OH-terminated amorphous SiO$_{2}$ (4.1 OH nm⁻²), reaction O-H* + Hf(NMe2)4 → O-Hf(NMe2)3* + HNMe2 (Hf(NMe2)4 = tetrakis(dimethylamido)hafnium) at a full inhibitor layer of methanesulfonic acid (bound by MeSO3H + OH* → CH3SO3* + H2O; 3.4 per nm²), A = 1.45 nm² per cell / r2SCAN+rVV10 (remark: not checked against measurements; from a constrained structure, not a true saddle; one patch of a glass that a learned potential made; the slab has a lower form) / apparent activation energy relative to the separated reactants: 0.73 eV / barrier height measured from the adsorbed state: 1.63 eV